Simulation summary

[DFT (r2SCAN)] Os2RaO6 in Cmcm, no. 63: calculated least direct gap = 0.57 eV
[DFT-PBE] RhSc2 in I4/mmm, no. 139: magnetic moment = 0.0 μB per atom
[r2SCAN+rVV10] BiAgOI2 in P21/m, no. 11: magnetic moment = 0.0 μB per atom
[r2SCAN+U] Fe2HgK2O5 in P2/c, no. 13: magnetic moment = 0.0 μB per atom
[HSEsol] cotunnite-type PbBr2 in Pnma, no. 62: calculated least direct gap = 4.08 eV, density = 6.75 g/cm³, energy above competing phases = 7 meV/atom; vs experiment: band gap = 4.23 eV (from exciton spectrum), density = 6.66 g/cm³
[DFT-PBE] NiCoB2 in I41md, no. 109: shear modulus = 136 GPa, Young's modulus = 351 GPa
[DFT (r2SCAN)] MgZnSe2 in I-42d: calculated band gap = 2.6 eV
[hybrid DFT (HSE06)] NaFeIr2O8 in P2/c: magnetic moment = 0.0 μB per atom